First-principles data

At the r²SCAN+U+rVV10 level, beta-nickel dihydroxide shows a density of 4.07 g/cm³ and an energy above competing phases of -15 meV/atom. Experimentally, Ni(OH)2 (P-3m1) has a density of 3.948 g/cm³ (β).
At the r2SCAN level, NaGdI4 (P2/m) shows a density of 4.50 g/cm³, an energy above competing phases of 13 meV/atom and a cohesive energy of 3.25 eV/atom.
According to r2SCAN, Mn2Co3Pd7 (P-3m1) has a density of 10.13 g/cm³, an energy above competing phases of 107 meV/atom, a cohesive energy of 4.25 eV/atom and a states at Fermi level of 0.63 per eV per atom.
According to r²SCAN+rVV10, In3TiSe3S2 (P3) has a density of 4.80 g/cm³, an energy above competing phases of 20 meV/atom and a cohesive energy of 3.94 eV/atom.
According to r2SCAN, AgSc2Te3 (C2/m) has a density of 6.08 g/cm³, an energy above competing phases of 197 meV/atom, a cohesive energy of 3.95 eV/atom and a states at Fermi level of 0.64 per eV per atom.
According to PBEsol, Ti12Ga4Sn3C8 (R3m) has a density of 5.82 g/cm³, an energy above competing phases of 97 meV/atom and a states at Fermi level of 0.35 per eV per atom.
At the r2SCAN level, Pb2IrO4 (Pbam) shows a density of 9.62 g/cm³, an energy above competing phases of 62 meV/atom, a cohesive energy of 4.53 eV/atom and a states at Fermi level of 0.26 per eV per atom.
According to PBEsol, Mo2TcSi (P42/n) has a density of 9.15 g/cm³, an energy above competing phases of 134 meV/atom and a states at Fermi level of 0.62 per eV per atom.
At the r2SCAN level, SrCa2CdO4 (R-3m) shows a density of 4.98 g/cm³, an energy above competing phases of 25 meV/atom and a cohesive energy of 4.95 eV/atom.
According to r²SCAN+rVV10, GaGeAsO6 (P312) has a density of 6.17 g/cm³, an energy above competing phases of 35 meV/atom and a cohesive energy of 4.76 eV/atom.
At the r2SCAN level, ZnGa2SiP4 (I-42m) shows a density of 3.78 g/cm³, an energy above competing phases of 1 meV/atom and a cohesive energy of 3.63 eV/atom.
At the r²SCAN+rVV10 level, Ga12SbAs2P9 (Cm) shows a density of 4.55 g/cm³, an energy above competing phases of 37 meV/atom and a cohesive energy of 3.66 eV/atom.
At the r²SCAN+rVV10 level, ordered Ga0.5Al1.5Te3 (P1) shows a density of 4.82 g/cm³.
At the r²SCAN+rVV10 level, K2CuVSe4 (Fddd) shows a density of 3.93 g/cm³ and a cohesive energy of 3.74 eV/atom.
At the r2SCAN level, NaV2O5 (Pnma) shows a density of 3.26 g/cm³, an energy above competing phases of -15 meV/atom and a cohesive energy of 5.65 eV/atom. When NaV2O5 (α', Pmn21) is measured, the density is 3.47 g/cm³ (X-ray density from lattice constants).
According to r2SCAN, Sc6HfNb5O24 (P-1) has a density of 5.10 g/cm³, an energy above competing phases of 46 meV/atom and a cohesive energy of 6.97 eV/atom.